Calculated properties

r²SCAN gives KPaWO$_{6}$ [Imma, orthorhombic] an electron effective mass m* of 1.00 m_0.
r²SCAN predicts that SrRhSi$_{2}$ [R$\bar{3}$m, rhombohedral] has a zz component of the Sr electric-field-gradient tensor in its principal axis system of 0.10 ×10²¹ V/m², a Sr-site field-gradient asymmetry parameter of 0.00, a Sr quadrupolar coupling magnitude of 0.770 MHz, a position of the highest-frequency peak in the strontium NQR spectrum of 0.128 MHz, a zz component of the Rh electric-field-gradient tensor in its principal axis system of 7.97 ×10²¹ V/m² and a Rh-site field-gradient asymmetry parameter of 0.00.